Simulation summary

A Se-on-S substitution (SeS) in 2H-TaS$_2$ (1 out of 16) was studied in PBE+D3(BJ), where its cell parameter a equals 3.309 Å, its cell parameter along the c axis equals 12.09 Å, its mean distance between the dopant and its 3 nearest neighbours equals 2.605 Å and its ΔV$_{atom}$/V$_{atom}$ equals 1.013 %.